Task: estimate the DFT-LDA result for a (100)-oriented surface of beryllium mercury zinc sulfide BeHgZnS3 in Imm2 (d_slab = 7.4 Å).
Answer: theoretical lowest direct band-gap energy E_dir 1.257 eV